Calculations on the MoOCl₄ + Si₂Cl₆ → MoO(SiCl₃)Cl₃ + SiCl₄ silylation transition state in the gas phase (S = 0 pathway) with ωB97X-D3(BJ) yield an absolute value of the imaginary frequency of 179 cm-1, a Mo···Cl separation in the additional bonding contact between the reactants of 2.76 angstrom, a Mayer bond order (MBO) of the additional Mo–Cl bond linking the reactants of 0.43 and a net Hirshfeld charge on the first reactant moiety of 0.28 e.
Calculations on the activated complex in the gas-phase reaction between C₆H₅NH₂ and Si(CH₃)(OSiH₃)₃ yielding CH₄ and Si(OSiH₃)₃(NHC₆H₅) (singlet path; second reactant: a molecular model of a methyl; surface modeled: a low-k organosilicate) with ωB97X-D3(BJ) yield an absolute value of the imaginary frequency of 1505 cm-1, a H···Si separation in the additional bonding contact between the reactants of 1.89 angstrom, a Mayer bond order (MBO) of the additional H–Si bond linking the reactants of 0.18 and a net Hirshfeld charge on the first reactant moiety of 0.23 e.
With ωB97X-D3(BJ), we obtain for the transition state of the gas-phase reaction Ru(C2H5)Cp(CO) + Si(OH)2(OSiH3)2 → RuH(OSi(OH)(OSiH3)2)(C2H5)Cp(CO) (singlet path; second reactant: a molecular model of a geminal silanol; surface modeled: silica) an absolute value of the imaginary frequency of 1130 cm-1 and a net Hirshfeld charge on the first reactant moiety of 0.26 e.
Calculations on the transition state of the gas-phase silylation WH2Cp2 + SiH4 → WH2(SiH3)Cp + CpH (singlet PES, step 2/2) with ωB97X-D3(BJ) yield an absolute value of the imaginary frequency of 660 cm-1, a W···H separation in the additional bonding contact between the reactants of 1.74 angstrom, a Mayer bond order (MBO) of the additional W–H bond linking the reactants of 0.54, a H···Si separation in the additional bonding contact between the reactants of 2.21 angstrom, a Mayer bond order (MBO) of the additional H–Si bond linking the reactants of 0.13 and a net Hirshfeld charge on the first reactant moiety of 0.17 e.
With ωB97X-D3(BJ), we obtain for the transition state of the gas-phase abstraction AlH(CH3)2 + H → AlH(CH2)(CH3) + H2 (doublet path) an absolute value of the imaginary frequency of 1448 cm-1, a net Hirshfeld charge on the first reactant moiety of 0.02 e and an integrated spin density on the atoms of reactant 1 of 0.56.
Calculations on the gas-phase transition state leading from CH₃CH₂OH and cyclic OSiH₂OSiH₂ to CH₃CH₂OSiH₂OSiH₂OH (singlet path; second reactant: a molecular model of a siloxane ring of two Si; surface modeled: silica) with ωB97X-D3(BJ) yield an absolute value of the imaginary frequency of 458 cm-1 and a net Hirshfeld charge on the first reactant moiety of 0.27 e.
Calculations on the abstraction TS for SiH₂Cl₂(g) + SiH₃(g) → SiH₂Cl(g) + SiH₃Cl(g) (doublet reaction channel) with ωB97X-D3(BJ) yield an absolute value of the imaginary frequency of 110 cm-1, a d(Si–Si) of the additional bond between the reactants of 2.55 angstrom, a Mayer bond index of the additional Si–Si bond between the reactant fragments of 0.55, a net Hirshfeld charge on the first reactant moiety of -0.09 e and an integrated spin density on the atoms of reactant 1 of 0.65.
Calculations on the transition state of the gas-phase ligand exchange TaCl5 + Al(C2H5)3 → Ta(C2H5)Cl4 + Al(C2H5)2Cl (singlet path, step 2 of 2) with ωB97X-D3(BJ) yield an absolute value of the imaginary frequency of 55 cm-1 and a net Hirshfeld charge on the first reactant moiety of -0.07 e.
With ωB97X-D3(BJ), we obtain for the transition state for gas-phase ligand exchange between WOF₄ and AlH₃ to give WH(O)F₃ and AlH₂F (singlet PES, step 2/2) an absolute value of the imaginary frequency of 94 cm-1 and a net Hirshfeld charge on the first reactant moiety of -0.26 e.
With ωB97X-D3(BJ), we obtain for the transition state of the gas-phase insertion WF6 + SiH2 → W(SiH2F)F5 (singlet path) an absolute value of the imaginary frequency of 202 cm-1 and a net Hirshfeld charge on the first reactant moiety of 0.12 e.
Calculations on the transition state of the gas-phase reaction Ru(EtCp)2 + Si(NH2)4 → Ru(NHSi(NH2)3)(EtCp) + EtCpH (singlet path; second reactant: a molecular model of an amino group; surface modeled: silicon nitride; EtCpH: 1-ethylcyclopentadiene) with ωB97X-D3(BJ) (remark: another of the model's groups binds in the highest saddle, which may lie too low) yield an absolute value of the imaginary frequency of 1300 cm-1, a Ru···N separation in the additional bonding contact between the reactants of 2.19 angstrom, a Mayer bond order (MBO) of the additional Ru–N bond linking the reactants of 0.41 and a net Hirshfeld charge on the first reactant moiety of -0.01 e.
With ωB97X-D3(BJ), we obtain for the transition state of the gas-phase abstraction MoH2Cp2 + O → MoHCp2 + OH (on the S = 1 surface) an absolute value of the imaginary frequency of 923 cm-1, a Mo···O separation in the additional bonding contact between the reactants of 1.92 angstrom, a Mayer bond order (MBO) of the additional Mo–O bond linking the reactants of 1.14, a net Hirshfeld charge on the first reactant moiety of 0.35 e and an integrated spin density on the atoms of reactant 1 of 1.18.
Calculations on the transition state of the gas-phase oxidative addition MoCp(CO)(NO) + H2 → MoH2Cp(CO)(NO) (quintet path, step 2 of 2) with ωB97X-D3(BJ) yield an absolute value of the imaginary frequency of 593 cm-1, a net Hirshfeld charge on the first reactant moiety of 0.10 e and an integrated spin density on the atoms of reactant 1 of 3.92.
With ωB97X-D3(BJ), we obtain for the ZrF₄ + CH₃OH → Zr(CH₃O)F₃ + HF TS (protolysis, gas phase) (S = 0 pathway) an absolute value of the imaginary frequency of 203 cm-1 and a net Hirshfeld charge on the first reactant moiety of -0.06 e.
With ωB97X-D3(BJ), we obtain for the transition state of the gas-phase reaction HfCpCl3 + Si(NH2)4 → Hf(NHSi(NH2)3)CpCl2 + HCl (singlet path; second reactant: a molecular model of an amino group; surface modeled: silicon nitride) (remark: another of the model's groups binds in the highest saddle, which may lie too low) an absolute value of the imaginary frequency of 106 cm-1, a Hf···N separation in the additional bonding contact between the reactants of 2.37 angstrom, a Mayer bond order (MBO) of the additional Hf–N bond linking the reactants of 0.45 and a net Hirshfeld charge on the first reactant moiety of -0.16 e.
Calculations on the transition state of the gas-phase reaction NH3 + cyclo[CH2SiH2CH2SiH2] → CH3SiH2CH2SiH2NH2 (singlet path; second reactant: a molecular model of a carbosilane ring of two Si; surface modeled: a low-k organosilicate) with ωB97X-D3(BJ) yield an absolute value of the imaginary frequency of 414 cm-1 and a net Hirshfeld charge on the first reactant moiety of 0.32 e.
With ωB97X-D3(BJ), we obtain for the first-order saddle point on the gas-phase reaction path from MoCl₅ + SiF(OH)(OSiH₃)₂ to Mo(OSiF(OSiH₃)₂)Cl₄ + HCl (doublet path; second reactant: a molecular model of a silanol beside a fluoride; surface modeled: silica) an absolute value of the imaginary frequency of 953 cm-1, a net Hirshfeld charge on the first reactant moiety of 0.11 e and an integrated spin density on the atoms of reactant 1 of 0.99.
Calculations on the first-order saddle point on the gas-phase reaction path from MoF₆ + Si(NH₂)₄ to Mo(NHSi(NH₂)₃)F₅ + HF (singlet path; second reactant: a molecular model of an amino group; surface modeled: silicon nitride) with ωB97X-D3(BJ) yield an absolute value of the imaginary frequency of 349 cm-1 and a net Hirshfeld charge on the first reactant moiety of -0.14 e.
Calculations on the transition state for gas-phase ligand exchange between Ir(CH₂CHCH₂)(CO)₃ and Al(CH₃)₃ to give Ir(CH₃)(CO)₃ and Al(CH₂CHCH₂)(CH₃)₂ (S = 0 pathway) with ωB97X-D3(BJ) yield an absolute value of the imaginary frequency of 172 cm-1 and a net Hirshfeld charge on the first reactant moiety of -0.01 e.
Calculations on the transition state of the gas-phase oxidative addition Ru(cod)(CO)2 + NH3 → RuH(NH2)(cod)(CO)2 (singlet path; cod: 1,5-cyclooctadiene) with ωB97X-D3(BJ) yield an absolute value of the imaginary frequency of 1363 cm-1 and a net Hirshfeld charge on the first reactant moiety of 0.14 e.
Calculations on the transition state of the gas-phase abstraction Ru(EtCp)2 + CH3 → Ru(cyclo[C(CH2CH2)CHCHCHCH])(EtCp) + CH4 (doublet reaction channel) with ωB97X-D3(BJ) yield an absolute value of the imaginary frequency of 1802 cm-1, a net Hirshfeld charge on the first reactant moiety of 0.02 e and an integrated spin density on the atoms of reactant 1 of 0.50.
Calculations on the transition state of the gas-phase abstraction Ni(acac)2 + OH → Ni(CH3C(O)CHC(CH2)O)(acac) + H2O (quartet path; acac: acetylacetonate) with ωB97X-D3(BJ) yield an absolute value of the imaginary frequency of 1029 cm-1, a Ni···O separation in the additional bonding contact between the reactants of 1.97 angstrom, a Mayer bond order (MBO) of the additional Ni–O bond linking the reactants of 0.58, a net Hirshfeld charge on the first reactant moiety of 0.24 e and an integrated spin density on the atoms of reactant 1 of 2.93.
Calculations on the saddle point for the gas-phase VOCl₃ + H₂O → V(OH)₂Cl₃ addition (S = 0 pathway) with ωB97X-D3(BJ) yield an absolute value of the imaginary frequency of 1392 cm-1 and a net Hirshfeld charge on the first reactant moiety of -0.06 e.
With ωB97X-D3(BJ), we obtain for the transition state for gas-phase ligand exchange between WOCl₄ and SiH₂I₂ to give WOCl₃I and SiH₂ClI (S = 0 pathway) an absolute value of the imaginary frequency of 122 cm-1 and a net Hirshfeld charge on the first reactant moiety of -0.05 e.